{"formula": "Ir", "sg": "Fm-3m", "case": "in shear on (110) along [1-10], other stresses relaxed", "xc": "DFT (r2SCAN)", "lowest phonon frequency (over a small supercell's wavevectors without the translations, negative if imaginary, at 7% shear strain) [THz]": 2.47, "lowest phonon frequency (over a small supercell's wavevectors without the translations, negative if imaginary, at 10.5% shear strain) [THz]": 1.87}